Computed values

According to optPBE-vdW, an As atom occupying a N lattice site (AsN) in CsBiN (C2/m) (sublattice concentration 1/8) (remark: doubtful: it includes the strain energy of another functional's geometry) has a substitution energy of 1.26 eV. According to MACE-MPA-0 (machine-learned potential), Hf<sub>2</sub>Rh<sub>2</sub>Au (P4/mbm) has a lowest Γ-point phonon frequency excluding acoustic modes (imaginary reported as negative) of 32.58 1/cm.